V2MoO8 (space group Cmm2), +2% biaxial strain in the (010) plane, other dimensions held | WC | theoretical Eg^dir 1.195 eV